With HSE06, we obtain for Mg2HfO4 (C2/m) a computed band gap E_g of 5.55 eV.
Calculations on MgZnNa2F6 (Fm-3m) with PET-MAD-S 1.6 (machine-learned potential) (remark: without LO-TO splitting) yield a top zone-centre optical mode of 585 cm^-1.
Calculations on scheelite-type barium tungsten oxide (+1.2% shear strain between [110] and [001]) with HSE06 yield a computed band gap E_g of 6.42 eV.
Calculations on Ti2N (dititanium nitride) (#166) with BLYP yield a N(E) within ~0.2 eV of E_F of 0.916 states/eV per atom and a mean magnitude of the group velocity on the Fermi surface of 2.708 10⁵ m/s.
With PBEsol on HSE06 bands + spin-orbit coupling, we obtain for ordered MgSe0.5Te0.5 (#166) an electron mobility (directional average, 300 K) of 176.9 cm² V⁻¹ s⁻¹, a μ_e in the basal plane at 300 K of 178.3 cm² V⁻¹ s⁻¹, a μ_e along c at 300 K of 174.1 cm² V⁻¹ s⁻¹, a directionally averaged hole mobility at 300 K of 60.84 cm² V⁻¹ s⁻¹, a μ_h (⊥ c, 300 K) of 87.47 cm² V⁻¹ s⁻¹ and a hole mobility along the c axis at 300 K of 7.576 cm² V⁻¹ s⁻¹.
Calculations on AlB2N2P (#119) with LDA (remark: without LO-TO splitting) yield a top zone-centre optical mode of 966 cm^-1.
With PBEsol+DMFT, we obtain for V2W (#164) a maximum long-time d-shell magnetic moment in the paramagnetic phase of 0.263 μ_B, a largest instantaneous d-shell moment m_inst of 1.863 μ_B and a quasiparticle mass renormalization of 1.258.
With HSE06, we obtain for TiIrAl (#189) a N(E) within ~0.2 eV of E_F of 0.055 states/eV per atom.